LaFe4P12 (Im-3), Mn substituting for Fe, 25% Mn by r2SCAN meta-GGA -> N(E) within ~0.4 eV of EF 0.111 states/eV per atom, spin polarisation in the vicinity of the Fermi level -75.04 %, cell spin magnetic moment 1.99 μ_B, largest on-site spin moment 2.046 μ_B
Ag3Cu3Sn2 (Pmm2), under -0.75% of biaxial strain in the (100) plane (on the ordered crystal's own axes) by DFT (PBEsol) -> N(E) within ~0.4 eV of EF 0.251 states/eV per atom
Pt2GeSi (Pmc21), neutral Si-on-Pt antisite (next to 2 Ge, 4 Pt and 4 Si), 32-atom cell by DFT-LDA -> N(E) within ~0.4 eV of EF 0.291 states/eV per atom
NbWSe2Te2 (P3m1), point defect Sb_Te (next to 3 Nb), 1 in 8 by PBE+D3(BJ) -> N(E) within ~0.4 eV of EF 0.457 states/eV per atom
Ti2TaVGe4Si4 (C222) by MS2 -> N(E) within ~0.4 eV of EF 0.333 states/eV per atom
Fe3Co (R-3m) by r2SCAN meta-GGA -> N(E) within ~0.4 eV of EF 0.408 states/eV per atom, spin polarisation in the vicinity of the Fermi level -35.39 %, largest on-site spin moment 2.658 μ_B
Ti2SeS (Imm2), Pb substituting for Ti, 1 in 16 by r2SCAN meta-GGA -> N(E) within ~0.4 eV of EF 0.427 states/eV per atom
FeCo6 (R-3) by revTPSS -> N(E) within ~0.4 eV of EF 0.960 states/eV per atom, spin polarisation in the vicinity of the Fermi level -62.96 %, largest on-site spin moment 2.531 μ_B
YCuAs2 (P4/nmm) by DFT-LDA -> N(E) within ~0.4 eV of EF 0.257 states/eV per atom
RuNbO4 (Cmmm) by DFT-LDA -> N(E) within ~0.4 eV of EF 0.657 states/eV per atom
FeNbS4 (P-6m2), neutral point defect H_i, 24-atom cell by vdW-DF-cx -> N(E) within ~0.4 eV of EF 0.666 states/eV per atom, spin polarisation in the vicinity of the Fermi level -13.78 %, cell spin magnetic moment 5.879 μ_B, largest on-site spin moment 1.971 μ_B
In2MnFeO6 (P-6m2) by DFT (PBE) (remark: not the ground state) -> N(E) within ~0.4 eV of EF 0.200 states/eV per atom, spin polarisation in the vicinity of the Fermi level -9.35 %, largest on-site spin moment 3.652 μ_B
Ta2Se3S2 (C2/m) by vdW-DF-cx -> N(E) within ~0.4 eV of EF 0.285 states/eV per atom
Pd5InP (P4/mmm), point defect Se_P, 1 in 4 by DFT (PBEsol) -> N(E) within ~0.4 eV of EF 0.259 states/eV per atom
Li3In (Fm-3m), Ag substituting for Li (next to 8 Li), 1 in 24 by DFT (PBEsol) -> N(E) within ~0.4 eV of EF 0.382 states/eV per atom
rock salt yttrium phosphide by r2SCAN meta-GGA -> N(E) within ~0.4 eV of EF 0.084 states/eV per atom
NiCoSi4 (R-3m) by SCAN -> N(E) within ~0.4 eV of EF 0.182 states/eV per atom
HfV3O8 (Pmmm) by DFT (PBEsol) -> N(E) within ~0.4 eV of EF 0.547 states/eV per atom, spin polarisation in the vicinity of the Fermi level 93.42 %, largest on-site spin moment 1.094 μ_B
TiWAl6 (C2/m), point defect Sn_Al (next to 8 Al, 1 Ti and 3 W), 1 in 18 by DFT (PBE) -> N(E) within ~0.4 eV of EF 0.338 states/eV per atom
B2 ruthenium aluminide by DFT (PBEsol) -> N(E) within ~0.4 eV of EF 0.731 states/eV per atom
Nb2CP MAX phase, point defect O_C, 1 in 8 by LAK -> N(E) within ~0.4 eV of EF 0.381 states/eV per atom
ordered W0.8Mo0.2N (P-6m2) by AM05 -> N(E) within ~0.4 eV of EF 0.532 states/eV per atom
HfW2TiO8 (Cmmm) by DFT (PBEsol) -> N(E) within ~0.4 eV of EF 0.410 states/eV per atom
Ca3LaSi8 (P-4m2) by DFT (PBE) -> N(E) within ~0.4 eV of EF 0.303 states/eV per atom
Si2CGe (P-4m2), neutral C-on-Ge antisite, 32-atom cell by DFT (PBE) -> N(E) within ~0.4 eV of EF 0.161 states/eV per atom
güggenite (MgCu2O3), point defect Fe_Cu, 12.5% Fe by DFT (PBEsol) -> N(E) within ~0.4 eV of EF 0.405 states/eV per atom, spin polarisation in the vicinity of the Fermi level -21.67 %, cell spin magnetic moment 3.193 μ_B, largest on-site spin moment 2.703 μ_B
Ru2RhNiAl4 (Pmm2), neutral point defect V_Al (next to 6 Al, 2 Rh and 6 Ru), 32-atom cell by r2SCAN meta-GGA -> N(E) within ~0.4 eV of EF 0.463 states/eV per atom
Ge2InSbTe5 (P3m1) by rVV10 -> N(E) within ~0.4 eV of EF 0.350 states/eV per atom
Mo2WC3 (R32) by r2SCAN meta-GGA -> N(E) within ~0.4 eV of EF 0.185 states/eV per atom
orthorhombic platinum silicide, point defect Ir_Pt, 1 in 16 by r2SCAN meta-GGA -> N(E) within ~0.4 eV of EF 0.224 states/eV per atom
In2CTe (R3m) by DFT (PBEsol) -> N(E) within ~0.4 eV of EF 0.043 states/eV per atom
MoIrCuAl6 (Cm), Li substituting for Cu, 1 in 4 by DFT (PBEsol) -> N(E) within ~0.4 eV of EF 0.447 states/eV per atom